With r2SCAN, we obtain for the (01-12) facet of 3R-GaAgO2 an IP of 5.49 eV.

With r2SCAN, we obtain for AlSc2Rb3F12 [P-1] an atomic volume of 15.6 Å3/atom.

With r2SCAN+U, we obtain for Cu24Dy4LiNa3O32 [Im-3] a heat of formation of -1.38 eV atom⁻¹.

With r2SCAN, we obtain for the (0001) surface of BaBe2WN4 [P31c] a surface energy σ of 0.50 J m-2.

With r2SCAN, we obtain for Pb3Zr4Hf2C4 [P-6m2] a calculated bandgap energy of 0.00 eV.

With r2SCAN+rVV10, we obtain for Zr3CsN4 [R-3m] a crystallographic density D_x of 6.59 g/cm³, a ΔE vs. competing phases of 26 meV per atom, an energy of cohesion of 6.35 eV atom⁻¹ and a density of states at the Fermi energy of 0.19 per eV per atom.

Calculations on ordered Hg0.2Cd0.8Te [R3m] with the study of doping limits (r2SCAN+rVV10, against HSE06's band edges) yield an E_CBM − E_pin for n-type doping of -0.15 eV, a p-type pinning level E_pin − E_VBM of -0.22 eV and a lower of the n-type and p-type doping limits of -0.22 eV.

With HSE06, we obtain for Na7CuGa8Si16O48 [C2] a calculated electronic band gap E_g with SOC included of 3.54 eV.

Experiment gives Li3N (P6/mmm) a formation enthalpy of -39.42 kcal/mol (298.15 K, weighted mean of two determinations, solution calorimetry). With HSE06, we obtain for Li3N [Pm-3m] a heat of formation of -0.37 eV atom⁻¹.

With r2SCAN+rVV10, we obtain for the (411) surface of Sc3Ru4Bi [Im-3m] a surface energy σ of 2.32 J m-2.

Calculations on rhombohedral NaAsF6 [R-3] with r2SCAN yield an atomic volume of 13.6 Å3/atom.

With r2SCAN, we obtain for the (213) facet of Yb4SiTe2 [I-42d] (remark: may be polar) a surface energy σ of 0.74 J m-2.